Computed values

a single layer of NbOI2-type HfOF2 (high-symmetry nonpolar form, relaxed lattice) was studied in DFT (PBEsol) (remark: not checked against measurements; it has no polar well), where its energy relative to the polar form equals 0.0 meV per 8-atom cell.

a single-layer NbOI2 sheet with the NbOI2-type lattice (at +4% strain along the metal-oxygen chain axis with the other axis held, in a form with no polar shift, on the polar form's lattice) was studied in r2SCAN+rVV10 (remark: not checked against measurements), where its energy relative to the polar form equals 350.05 meV per 8-atom cell.

a monolayer of NbOI2-structured NbOClBr with its Cl above and its Br below (antipolar phase with polarization reversed in every other row of cells, on the polar lattice) was studied in DFT (PBEsol) (remark: not checked against measurements), where its energy relative to the polar form equals 1 meV per 8-atom cell.

an NbOI2-type monolayer of TiOCl2 (in a form with the cell's two metals shifted opposite ways, on its own relaxed lattice) was studied in r2SCAN+rVV10 (remark: not checked against measurements), where its energy relative to the polar form equals -2.12 meV per 8-atom cell.

Within r2SCAN+rVV10, a single layer of NbOI2-type NbOF2 (high-symmetry nonpolar form, relaxed lattice) (remark: not checked against measurements) is found to have an energy relative to the polar form of 5.9 meV per 8-atom cell.

a single layer of NbOI2-type TiOF2 (high-symmetry nonpolar form, relaxed lattice) was studied in r2SCAN+rVV10 (remark: not checked against measurements; the polar form is unstable), where its energy relative to the polar form equals 114.29 meV per 8-atom cell.